Computed values

When Sc3Hg2C2 (space group R-3m) (without spin polarization) is calculated with r²SCAN, the formation energy per atom is -0.56 eV per atom. When LaBi3Ge5HBO17 (space group P1) is calculated with r²SCANh, the net magnetic moment μ is 0.00 μB/atom. We ran HSE on CaSi2B2O8 (space group P-1) and found that its theoretical energy gap is 8.03 eV. When CsCuUTeS2 (space group Cmcm) is calculated with r²SCAN+rVV10, the volume is 30.6 A^3/atom.